{"compound": "gaseous Ru(CO)(NH3)", "system": "name: ammine(carbonyl)ruthenium", "method": "ωB97M-V//ωB97X-D3(BJ)", "spin multiplicity of the ground state": 3}
{"compound": "gaseous CoH(SiHCl2)(CO)3", "method": "ωB97M-V//ωB97X-D3(BJ)", "ground-state spin multiplicity": 2}
{"compound": "gaseous SiCl(NH3)⁻", "system": "in loosely held pieces, anion of: amminechlorosilicon", "method": "ωB97M-V//ωB97X-D3(BJ)", "spin multiplicity of the ground state": 3}
{"compound": "gaseous Fe(iPr-amd)⁻", "system": "anion of: (N,N'-diisopropylacetamidinato)iron", "method": "ωB97M-V//ωB97X-D3(BJ)", "spin multiplicity of the ground state": 5}